Calculated properties

According to LDA, SeTeZn2 (space group P3m1) has a lattice constant a of 4.090 Å, a lattice constant c of 6.729 Å, a density of 5.745 g/cm³, a mean distance to the nearest neighbour of 2.465 Å and a shortest distance between two atoms of 2.417 Å.